First-principles data

With HSE06 on r²SCAN geometries, we obtain for an O atom (bonded to 3 Ga; 2.73 Å from the defect) at interstitial H (charge -1; as a hydroxyl; nearest metals Ga at 2.4 Å, In at 2.7 Å, Ga at 3.0 Å, Ga at 3.3 Å and Ga at 3.4 Å) in a-In–Ga–Zn–O with cation ratio In:Ga:Zn = 1:4:1 (remark: such values missed their lab check; a learned potential made the glass; metals trap two of the electrons, and in HSE06 such forms are almost never as stable as charge +1; includes a lasting rearrangement of the glass) a NQCC C_Q for ¹⁷O of 4.50 MHz.